First-principles data

According to PBEsol+DMFT, Ti<sub>4</sub>Pt [#166] has a max. long-lived d moment (PM state) of 0.258 Bohr magnetons, a maximum short-time (τ = 0) d-shell moment of 1.687 Bohr magnetons and a quasiparticle mass enhancement of 1.241.
At the PBEsol+DMFT level, Sr<sub>2</sub>Mn<sub>3</sub>As<sub>2</sub>O<sub>2</sub> [#119] shows a max. long-lived d moment (PM state) of 4.628 Bohr magnetons and a maximum short-time (τ = 0) d-shell moment of 4.665 Bohr magnetons.